In3CdMgCu3Si4S16 (space group P-4) | the study of doping limits (r²SCAN, against HSE06's band edges) | n-type doping limit below the conduction-band bottom: 1.11 eV | p-type doping limit above the valence-band top: 0.94 eV | lower doping limit: 0.94 eV